Computed values

formula  system  functional  remark  quadrupole coupling C_Q of ⁶⁷Zn [MHz]
a-InGaZnO$_4$ at a low density of 5.24 g/cm³  Zn atom (bonded to 4 O; 3.78 Å from the defect) at an O vacancy holding two H (charge +2; as one H on metal and a hydroxyl; the missing O was bonded to 2 Ga and 2 Zn; nearest metals Ga at 1.8 Å, Ga at 1.9 Å, Zn at 2.6 Å, Zn at 3.4 Å and Zn at 3.6 Å)  HSE06 on r2SCAN geometries  such values missed their lab check; a learned potential made the glass; includes a lasting rearrangement of the glass  20.8